{"compound": "SiO2(101) (α-cristobalite, 4.9 single silanols/nm²)", "system": "band of the Hf-Cl stretch of Cl bonded to Hf (the higher in wavenumber of 2 such; one mode per cell) at the reacting site after the step Ge-O-H* + HfCl4 → Ge-O-HfCl3* + HCl (earlier: GeCl4 binds at O-H and loses Cl as HCl, then H2O replaces the grafted group's Cl with OH, releasing HCl (three times)), A_cell = 1.6 nm²", "method": "r2SCAN+rVV10", "remark": "such values missed their lab check in r2SCAN+rVV10; the product may have lower forms; less sure, as it couples to atoms that were held", "band position (harmonic approximation) [1/cm]": 397, "harmonic wavenumber with deuterium substituted for hydrogen [1/cm]": 396}